First-principles data

formula  space group  method  result
Mg2PtRhCu4  No. 139  DFT (r2SCAN)  density 9.316 g/cm³; mean distance to the nearest neighbour 2.639 Å; lattice constant a 5.278 Å; lattice constant c 7.689 Å; mean distance from Rh to its 12 nearest neighbours 2.666 Å; mean distance from Pt to its 12 nearest neighbours 2.666 Å
MnFeSn2  No. 225  DFT-PBEsol  lowest optical phonon at the zone centre (negative if imaginary) 51.07 cm⁻¹